Calculated properties

Within HSE06 on r2SCAN geometries, an O atom (bonded to 2 In and 1 Ga; to 2 In and 2 Ga without the defect; 2.48 Å from the defect) at an O vacancy (charge +2; the missing O was bonded to 2 In and 1 Zn; nearest metals In at 2.2 Å, In at 2.4 Å, Zn at 2.6 Å, Zn at 3.7 Å and Zn at 3.7 Å) in underdense amorphous InGaZnO₄ of density 5.53 g/cm³ (remark: such values missed their lab check; a learned potential made the glass) is found to have a nuclear quadrupole coupling constant C_Q of ¹⁷O of -5.06 MHz.